With transition-state theory on rev-vdW-DF2//r2SCAN+rVV10, we obtain for (ethylcyclopentadienyl)(pyrrolyl)ruthenium adsorbed on a full inhibitor layer of (dimethylamino)trimethylsilane (bound by SiMe3(NMe2) → SiC5H14N* + ½ H2; 1.9 per nm²) on clean ruthenium (0001) surface (1.57 nm² cell, gas at 10 Pa) (remark: not checked against measurements; with estimated vibrations) a log10 θeq of the intact molecule at 250 °C, neglecting reactions of -9.2. Calculations on tricarbonyl(trimethylenemethane)ruthenium adsorbed on a full inhibitor layer of benzenethiol (bound by PhSH + NH2* → C6H5S* + NH3; 3.4 per nm²), less one molecule per cell, on a-Si3N4 slab terminated by NH2 (4.3 nm⁻²) and NH (4.3 nm⁻²) (1.16 nm² cell, gas at 10 Pa) with transition-state theory on ωB97M-V//r2SCAN+rVV10 (remark: not checked against measurements; one patch of a glass that a learned potential made; the slab has a lower form; with estimated vibrations) yield a log10 θeq of the intact molecule at 250 °C, neglecting reactions of -8.6. With transition-state theory on optB88-vdW//r2SCAN+rVV10, we obtain for Si2Cl6 adsorbed on methylated amorphous SiO2 as a model for SiOCH, with 2.8 Si–CH3 nm⁻² and 1.4 OH nm⁻² (1.45 nm² cell, gas at 10 Pa) (remark: not checked against measurements; one patch of a glass that a learned potential made; the slab may have a lower form) a log10 θeq of the intact molecule at 250 °C, neglecting reactions of -6.6. With transition-state theory on r2SCAN+rVV10, we obtain for tricarbonyl(trimethylenemethane)ruthenium adsorbed on a full inhibitor layer of butylphosphonic acid (bound by BuPO3H2 + OH* → PC4H10O3* + H2O; 3.3 per nm²), less one molecule per cell, on a-HfO2 with a surface OH coverage of 6.7 per nm² (1.19 nm² cell, gas at 10 Pa) (remark: not checked against measurements; one patch of a glass that a learned potential made; with estimated vibrations) a log10 θeq of the intact molecule at 250 °C, neglecting reactions of -6.0. Calculations on MoO2Cl2 adsorbed on a full inhibitor layer of hexanethiol (bound by HexSH + OH* → C6H13S* + H2O; 4.5 per nm²), less one molecule per cell, on a-Al2O3 with a surface OH coverage of 7.2 per nm² (1.11 nm² cell, gas at 10 Pa) with transition-state theory on HSE06-D3(BJ)//r2SCAN+rVV10 (remark: not checked against measurements; one patch of a glass that a learned potential made; the slab has a lower form; with estimated vibrations) yield a log10 θeq of the intact molecule at 400 °C, neglecting reactions of -8.5. With transition-state theory on rev-vdW-DF2//r2SCAN+rVV10, we obtain for HfCl4 adsorbed on a full inhibitor layer of ethanol (bound by EtOH → C2H5O* + ½ H2; 6.7 per nm²), less one molecule per cell, on clean tungsten (110) surface (1.48 nm² cell, gas at 10 Pa) (remark: not checked against measurements; it binds more strongly between the inhibitors; rates may be too high at low temperature; the reference layer relaxed to a lower form; with estimated vibrations) a log10 θeq of the intact molecule at 250 °C, neglecting reactions of -10.3.